Calculated properties

[r²SCAN] hexagonal Sc4InSnC2 [P-6m2]: free-carrier plasma energy without interband screening = 4.30 eV, minimum unscreened plasma energy over polarizations = 0.35 eV, lowest plasmon energy = 13.01 eV, −Re(ε)/Im(ε) at a wavelength of 633 nm = 0.09, solar absorptivity of the opaque material = 47 %, luminous transmittance of a 10 nm thick film = 37 %
[r²SCAN] tetragonal Ba2In7Ge [P-4m2]: free-carrier plasma energy without interband screening = 4.18 eV, minimum unscreened plasma energy over polarizations = 1.75 eV, lowest plasmon energy = 10.61 eV, −Re(ε)/Im(ε) at a wavelength of 633 nm = 0.08, solar absorptivity of the opaque material = 38 %, luminous transmittance of a 10 nm thick film = 19 %
[r²SCAN] tetragonal Ca2PtCu3Al4 [P-4m2]: free-carrier plasma energy without interband screening = 5.37 eV, minimum unscreened plasma energy over polarizations = 3.76 eV, lowest plasmon energy = 13.50 eV, −Re(ε)/Im(ε) at a wavelength of 633 nm = 0.99, solar absorptivity of the opaque material = 26 %, luminous transmittance of a 10 nm thick film = 36 %
[r²SCAN] Sc2NiPtC [P4/mmm]: free-carrier plasma energy without interband screening = 3.92 eV, minimum unscreened plasma energy over polarizations = 3.51 eV, lowest plasmon energy = 10.75 eV, solar absorptivity of the opaque material = 44 %, luminous transmittance of a 10 nm thick film = 28 %, hyperbolic bandwidth = 0.00 eV
[r²SCAN] V2MoMn3 [P4/mmm]: free-carrier plasma energy without interband screening = 4.65 eV, minimum unscreened plasma energy over polarizations = 4.24 eV, lowest plasmon energy = 11.48 eV, solar absorptivity of the opaque material = 43 %, luminous transmittance of a 10 nm thick film = 24 %, hyperbolic bandwidth = 0.00 eV
[r²SCAN] monoclinic Mg2PdAu8 [C2/m]: free-carrier plasma energy without interband screening = 6.47 eV, minimum unscreened plasma energy over polarizations = 6.07 eV, −Re(ε)/Im(ε) at a wavelength of 633 nm = 1.4, solar absorptivity of the opaque material = 26 %, luminous transmittance of a 10 nm thick film = 40 %, hyperbolic bandwidth = 0.00 eV
[r²SCAN] tetragonal Sc5NiAu4 [P4/mmm]: free-carrier plasma energy without interband screening = 5.45 eV, minimum unscreened plasma energy over polarizations = 4.78 eV, lowest plasmon energy = 12.07 eV, −Re(ε)/Im(ε) at a wavelength of 633 nm = 0.37, solar absorptivity of the opaque material = 40 %, luminous transmittance of a 10 nm thick film = 56 %
[r²SCAN] tetragonal Ti2Ta2In [I4/mmm]: free-carrier plasma energy without interband screening = 4.47 eV, minimum unscreened plasma energy over polarizations = 1.90 eV, lowest plasmon energy = 18.79 eV, −Re(ε)/Im(ε) at a wavelength of 633 nm = 0.22, solar absorptivity of the opaque material = 42 %, luminous transmittance of a 10 nm thick film = 26 %
[r²SCAN] orthorhombic CaHfZr2N4 [Imma]: free-carrier plasma energy without interband screening = 5.63 eV, minimum unscreened plasma energy over polarizations = 5.44 eV, lowest plasmon energy = 2.35 eV, photon-energy span of the clear window above the plasmon = 0.39 eV, −Re(ε)/Im(ε) at a wavelength of 633 nm = 2.0, solar absorptivity of the opaque material = 36 %
[r2SCAN+rVV10] monoclinic Y4SiSbSe2 [P2/m]: free-carrier plasma energy without interband screening = 3.70 eV, minimum unscreened plasma energy over polarizations = 3.61 eV, lowest plasmon energy = 0.96 eV, photon-energy span of the clear window above the plasmon = 0.00 eV, solar absorptivity of the opaque material = 62 %, luminous transmittance of a 10 nm thick film = 43 %
[r²SCAN] cubic Y4AlSe3 [Pm-3m]: free-carrier plasma energy without interband screening = 3.30 eV, lowest plasmon energy = 12.21 eV, −Re(ε)/Im(ε) at a wavelength of 633 nm = 0.09, solar absorptivity of the opaque material = 53 %, luminous transmittance of a 10 nm thick film = 49 %, average imaginary part of the interband relative permittivity (800–2500 nm) = 22
[r²SCAN] orthorhombic HfTiAuN [Cmcm]: free-carrier plasma energy without interband screening = 3.20 eV, minimum unscreened plasma energy over polarizations = 2.34 eV, lowest plasmon energy = 14.91 eV, solar absorptivity of the opaque material = 44 %, luminous transmittance of a 10 nm thick film = 25 %, hyperbolic bandwidth = 0.00 eV
[r²SCAN] tetragonal Y3W2N6 [I4/mmm]: free-carrier plasma energy without interband screening = 3.66 eV, minimum unscreened plasma energy over polarizations = 1.53 eV, lowest plasmon energy = 1.76 eV, photon-energy span of the clear window above the plasmon = 0.00 eV, solar absorptivity of the opaque material = 58 %, luminous transmittance of a 10 nm thick film = 68 %
[r2SCAN+rVV10] Mg3InSe4 [P-43m]: free-carrier plasma energy without interband screening = 2.30 eV, lowest plasmon energy = 0.93 eV, interband transition threshold = 1.44 eV, photon-energy span of the clear window above the plasmon = 0.51 eV, solar absorptivity of the opaque material = 80 %, luminous transmittance of a 10 nm thick film = 82 %
[r²SCAN] monoclinic CaLa2RuC4 [C2/m]: free-carrier plasma energy without interband screening = 2.79 eV, minimum unscreened plasma energy over polarizations = 2.05 eV, lowest plasmon energy = 10.69 eV, −Re(ε)/Im(ε) at a wavelength of 633 nm = 0.04, solar absorptivity of the opaque material = 53 %, luminous transmittance of a 10 nm thick film = 40 %
[r²SCAN] rhombohedral NiPt [R-3m]: free-carrier plasma energy without interband screening = 7.06 eV, minimum unscreened plasma energy over polarizations = 4.93 eV, −Re(ε)/Im(ε) at a wavelength of 633 nm = 0.72, solar absorptivity of the opaque material = 27 %, luminous transmittance of a 10 nm thick film = 19 %, hyperbolic bandwidth = 0.00 eV
[r²SCAN] orthorhombic Mg2PtCu [Pmmm]: free-carrier plasma energy without interband screening = 7.09 eV, minimum unscreened plasma energy over polarizations = 6.27 eV, lowest plasmon energy = 11.03 eV, −Re(ε)/Im(ε) at a wavelength of 633 nm = 1.3, solar absorptivity of the opaque material = 22 %, luminous transmittance of a 10 nm thick film = 31 %
[r²SCAN] orthorhombic Zr5Zn [Cmmm]: free-carrier plasma energy without interband screening = 3.00 eV, minimum unscreened plasma energy over polarizations = 2.85 eV, lowest plasmon energy = 15.83 eV, −Re(ε)/Im(ε) at a wavelength of 633 nm = 0.30, solar absorptivity of the opaque material = 36 %, luminous transmittance of a 10 nm thick film = 21 %
[r2SCAN+rVV10] monoclinic Y4Bi2AsS [P2/m]: free-carrier plasma energy without interband screening = 3.41 eV, minimum unscreened plasma energy over polarizations = 3.18 eV, lowest plasmon energy = 15.72 eV, solar absorptivity of the opaque material = 62 %, luminous transmittance of a 10 nm thick film = 42 %, hyperbolic bandwidth = 0.00 eV
[r²SCAN] SrRuCuGe2 [I-4m2]: free-carrier plasma energy without interband screening = 4.02 eV, minimum unscreened plasma energy over polarizations = 3.25 eV, lowest plasmon energy = 15.05 eV, −Re(ε)/Im(ε) at a wavelength of 633 nm = 0.01, solar absorptivity of the opaque material = 47 %, luminous transmittance of a 10 nm thick film = 35 %
[r2SCAN+rVV10] orthorhombic In5Te3 [Cmcm]: free-carrier plasma energy without interband screening = 2.78 eV, minimum unscreened plasma energy over polarizations = 2.12 eV, lowest plasmon energy = 12.76 eV, solar absorptivity of the opaque material = 42 %, luminous transmittance of a 10 nm thick film = 13 %, hyperbolic bandwidth = 0.00 eV
[r²SCAN] Sc3Mg3Pt2 [P-62m]: free-carrier plasma energy without interband screening = 3.56 eV, minimum unscreened plasma energy over polarizations = 3.30 eV, lowest plasmon energy = 12.28 eV, −Re(ε)/Im(ε) at a wavelength of 633 nm = 0.62, solar absorptivity of the opaque material = 36 %, luminous transmittance of a 10 nm thick film = 30 %
[r²SCAN] tetragonal LaZr3 [P4/mmm]: free-carrier plasma energy without interband screening = 4.65 eV, minimum unscreened plasma energy over polarizations = 4.06 eV, lowest plasmon energy = 12.70 eV, −Re(ε)/Im(ε) at a wavelength of 633 nm = 0.59, solar absorptivity of the opaque material = 32 %, luminous transmittance of a 10 nm thick film = 21 %
[r²SCAN] hexagonal Zr6RuSi2 [P-62m]: free-carrier plasma energy without interband screening = 3.17 eV, minimum unscreened plasma energy over polarizations = 2.59 eV, lowest plasmon energy = 17.30 eV, −Re(ε)/Im(ε) at a wavelength of 633 nm = 0.07, solar absorptivity of the opaque material = 40 %, luminous transmittance of a 10 nm thick film = 23 %